First-principles data

Q: What does transition-state theory on r2SCAN+rVV10 (no better than guessing on published processes) give for the initial uptake of tricarbonyl(trimethylenemethane)ruthenium after the inhibitor butanal (100 Pa; a full layer wherever it stays) on bare C54-TiSi2(001) vs. a-SiO2 (4.1 OH/nm²) (precursor gas at 10 Pa) (remark: this method missed its lab check on sticking probabilities; first steps on ideal surfaces, not a film's selectivity; one patch of a glass that a learned potential made; the limits are for a further step that takes 1 s or no time; the reference surface relaxed to a lower form; the slab has a lower form; this approach missed its lab check on selectivity; uptake on TiSi2(001) is rough)?
A: The lower-bound estimate of the decadic logarithm of the uptake-rate ratio of TiSi2(001) to SiO2 at 250 °C is -16.4 and the upper end of the estimated range of log10 of the TiSi2(001)-to-SiO2 uptake rate ratio at 250 °C is -14.9.